Crystal & System & Functional & Remark & Molecular adsorption energy (negative if bound) [eV] \\
\hline
bare Mo(110) & triisobutylaluminium adsorbed on a full inhibitor layer of (dimethylamino)trimethylsilane (bound by SiMe3(NMe2) → SiC5H14N* + ½ H2; 2.0 per nm²), 1.54 nm² cell & optB88-vdW//r2SCAN+rVV10 & not checked against measurements & -1.18 \\
wurtzite CoO(0001) with 5.7 bridging OH per nm² (a model of cobalt's native oxide) & tricarbonyl(trimethylenemethane)ruthenium adsorbed on a full inhibitor layer of 3-hexyne (bound by hexyne + H* → C6H11*; 2.8 per nm²), less one molecule per cell,, 1.40 nm² cell & rev-vdW-DF2//r2SCAN+rVV10 & not checked against measurements; this method nearly closes the oxide's gap & -0.47 \\
OH/4H-SiC(0001) (one OH on every first-layer Si) & tricarbonyl(2,3-dimethylbutadiene)ruthenium adsorbed, surface cell area 0.98 nm² & r2SCAN+rVV10 & not checked against measurements; on the hexagonally stacked one of this polytype's two terraces & -0.62 \\
amorphous-like RuO$_{2}$ layer on Ru(0001) with 3.8 surface OH per nm² (modelling Ru's native oxide) & MoCl5 adsorbed on a full inhibitor layer of butanethiol (bound by BuSH + OH* → C4H9S* + H2O; 3.8 per nm²), surface cell area 1.57 nm² & optB88-vdW//r2SCAN+rVV10 & not checked against measurements; its electronic state is in doubt; one patch of a glass that a learned potential made; the adsorbed precursor is ionized, so this holds only at about one per cell & -1.38 \\
dried amorphous SiO2, with strained, exposed Si and 1.4 free OH per nm² & bis(ethylcyclopentadienyl)ruthenium adsorbed on a full inhibitor layer of aniline (bound by aniline → C6H6N* + H*; 1.4 per nm²), 1.45 nm² cell & ωB97M-V//r2SCAN+rVV10 & not checked against measurements; one patch of a glass that a learned potential made; the slab has a lower form & -1.09 \\
clean (111) facet of Cu & (benzene)(1,3-cyclohexadiene)ruthenium adsorbed on a full inhibitor layer of aniline (bound by aniline → C6H6N* + ½ H2; 5.4 per nm²), less one molecule per cell,, surface cell area 1.48 nm² & optB88-vdW//r2SCAN+rVV10 & not checked against measurements & -0.84 \\
clean (111) facet of Pt & (ethylcyclopentadienyl)(pyrrolyl)ruthenium adsorbed, surface cell area 1.07 nm² & RPBE//r2SCAN+rVV10 & not checked against measurements; a lower, reacted state exists; its electronic state is in doubt & -0.19 \\
amorphous TiO2 with 4.1 OH per nm², carrying the product of O-H* + Mo(MeCp)(CO)2(NO) → O-Mo(CO)2(NO)* + MeCpH & H2 adsorbed, surface cell area 1.46 nm² & optB88-vdW//r2SCAN+rVV10 & not checked against measurements; one patch of a glass that a learned potential made & -0.34 \\
hydroxylated (0001) face of hexagonal wurtzite ZnO with OH in bridging positions at 5.6 groups per nm² & tetrakis(ethylmethylamido)hafnium adsorbed, surface cell area 1.08 nm² & HSE06-D3(BJ)//r2SCAN+rVV10 & not checked against measurements; includes a rearrangement of the surface; the polar slab has an unscreened field & -3.34 \\
2×1-reconstructed Si(100) with both atoms of each dimer terminated by one Cl apiece & (cyclopentadienyl)tris(dimethylamido)hafnium adsorbed, surface cell area 1.18 nm² & HSE06-D3(BJ)//r2SCAN+rVV10 & not checked against measurements; an electron probably moves on adsorption & -0.67 \\
amorphous MoO$_{3}$ with 4.1 OH/nm² (model of the native oxide on Mo) & bis(ethylcyclopentadienyl)ruthenium adsorbed on a full inhibitor layer of pyridine (bound by pyridine → C5H4N* + H*; 2.0 per nm²), surface cell area 1.46 nm² & rev-vdW-DF2//r2SCAN+rVV10 & not checked against measurements; a structure isn't fully relaxed; one patch of a glass that a learned potential made & -0.97 \\
clean (0001) facet of Co & (2,4-dimethylpentadienyl)(ethylcyclopentadienyl)ruthenium adsorbed, surface cell area 0.84 nm² & rev-vdW-DF2//r2SCAN+rVV10 & this method missed its lab check on desorption; a lower, reacted state exists & -1.00 \\
hydroxylated m-ZrO$_{2}$(-111), bridging OH coverage 4.5 nm⁻² & H2O adsorbed on a full inhibitor layer of ethanol (bound by EtOH + OH* → C2H5O* + H2O; 4.5 per nm²), surface cell area 1.33 nm² & rev-vdW-DF2//r2SCAN+rVV10 & r2SCAN+rVV10 missed its lab check on layers' densities and losses & -1.10 \\
clean (0001) facet of Ru & tricarbonyl(trimethylenemethane)ruthenium adsorbed on a full inhibitor layer of diethyl sulfide (bound by Et2S → C2H5S* + C2H5*; 2.5 per nm²), surface cell area 1.57 nm² & r2SCAN+rVV10 & not checked against measurements & -0.68 \\
hydroxylated rutile SnO2(110), with 4.7 terminal OH and 4.7 bridging OH per nm² & tricarbonyl(trimethylenemethane)ruthenium adsorbed, 1.29 nm² cell & r2SCAN+rVV10 & not checked against measurements; sensitive to the slab's thickness & -0.56 \\
amorphous Al2O3 with 7.2 OH per nm² & MoO2Br2 adsorbed on a full inhibitor layer of acetic acid (bound by AcOH + OH* → C2H3O2* + H2O; 5.4 per nm²), less one molecule per cell,, 1.11 nm² cell & rev-vdW-DF2//r2SCAN+rVV10 & not checked against measurements; one patch of a glass that a learned potential made; the reference layer relaxed to a lower form; the slab has a lower form & -0.86 \\
clean (111) facet of Ir & bis(ethylcyclopentadienyl)ruthenium adsorbed on a full inhibitor layer of (dimethylamino)trimethylsilane (bound by SiMe3(NMe2) → SiC5H14N* + ½ H2; 1.9 per nm²), less one molecule per cell,, surface cell area 1.59 nm² & r2SCAN+rVV10 & not checked against measurements & -1.33 \\
clean CoSi$_{2}$(111) terminated by a Si-Co-Si trilayer & MoO2Cl2 adsorbed on a full inhibitor layer of butanethiol (bound by BuSH → C4H9S* + H*; 3.6 per nm²), less one molecule per cell,, surface cell area 1.10 nm² & r2SCAN+rVV10 & not checked against measurements & -2.44 \\
clean TiN(100) & MoO2Cl2 adsorbed on a full inhibitor layer of p-toluidine (bound by toluidine → C7H8N* + ½ H2; 5.6 per nm²), surface cell area 1.78 nm² & rev-vdW-DF2//r2SCAN+rVV10 & not checked against measurements & -0.43 \\
amorphous HfO2 with 6.7 F per nm² & MoCl5 adsorbed on a full inhibitor layer of (dimethylamino)trimethylsilane (bound by SiMe3(NMe2) + F* → C2H6N* + SiC3H9F; 2.5 per nm²), 1.19 nm² cell & r2SCAN+rVV10 & not checked against measurements; one patch of a glass that a learned potential made; the slab has a lower form & -0.96 \\
clean (110) facet of W & HfCl4 adsorbed on a full inhibitor layer of (tert-butyl)(dimethylamino)dimethylsilane (bound by SiMe2(tBu)(NMe2) → SiC8H20N* + ½ H2; 2.0 per nm²), surface cell area 1.48 nm² & r2SCAN+rVV10 & not checked against measurements; it binds more strongly between the inhibitors & -0.48 \\
amorphous Si3N4 with 4.3 NH2 and 4.3 NH per nm² & bis(ethylcyclopentadienyl)ruthenium adsorbed on a full inhibitor layer of 1,2-ethanedithiol (bound by ethanedithiol + NH2* → C2H5S2* + NH3; 3.4 per nm²), less one molecule per cell,, 1.16 nm² cell & rev-vdW-DF2//r2SCAN+rVV10 & not checked against measurements; one patch of a glass that a learned potential made; the reference layer relaxed to a lower form; the slab has a lower form & -0.79 \\
amorphous Ta2O5 with 4.7 OH per nm² & bis(cyclopentadienyl)dihydridomolybdenum adsorbed, 1.27 nm² cell & HSE06-D3(BJ)//r2SCAN+rVV10 & not checked against measurements; one patch of a glass that a learned potential made; the slab has a lower form & -1.60 \\
bare TaN(100) (cubic, distorted) & (benzene)(1,3-cyclohexadiene)ruthenium adsorbed, surface cell area 1.54 nm² & rev-vdW-DF2//r2SCAN+rVV10 & not checked against measurements; a structure isn't fully relaxed; crowded by its periodic images; its electronic state is in doubt; the adsorbed molecule has a nearly broken bond; the ideal slab's distortion is peculiar to this cell & -2.72 \\